First-principles data

Compound  Space group  Method  Average volume per atom [Å³/atom]
orthorhombic Ti$_{2}$VSiP$_{5}$  Pmmn, orthorhombic  r2SCAN+rVV10  14
rhombohedral PtSc$_{2}$S$_{4}$  R$\bar{3}$m, rhombohedral  r2SCAN+rVV10  20
NbTeF2  Cmcm  r2SCAN+rVV10  17
triclinic TlNiInI$_{6}$  P$\bar{1}$, triclinic  r2SCAN+U  44